DFT results

Compound, Case, Functional, Vertical rise Δz of N at 5.28 fs [Å], Vertical rise Δz of N at 11.43 fs [Å], Vertical rise Δz of N at 18.12 fs [Å], Vertical rise Δz of N at 30 fs [Å], Vertical rise Δz of N at 46.42 fs [Å], Vertical rise Δz of N at 68.87 fs [Å]
"initially bare Mo(100), then modified (added N: 2.5 per nm²)", "recoil ejection of N from the surface, kick along the outward normal to the N atom, which has 5 N-Mo bonds to the surface and is outermost, 0.79 nm² cell at 0 K, one trajectory after a recoil of 7.974 eV", r²SCAN molecular dynamics, 0.54, 1.07, 1.50, 2.02, 2.52, 3.06